We ran r²SCAN on HSE06 geometries on Be on B's site next to a vacancy of N in BN in F-43m (charge -1, spin 1/2, about Cs symmetry, nucleus: B with 3 N at 1.54 to 1.57 Å, with the most spin) (remark: in a test radical the isotropic part was over 25% off the all-electron value) and found that its isotropic ¹¹B hyperfine coupling a is 334 MHz and its axial ¹¹B hyperfine coupling b (A∥ = a + 2b) is 38.1 MHz.